Simulation summary

crystal, space group, theory, DOS within ~0.4 eV of EF [states/eV per atom]
ScHfSiGe, "Pmn2_1, No. 31", RPBE, 0.464
Ta2Mo2S7Se, "P3m1, No. 156", PBE+D3(BJ), 0.335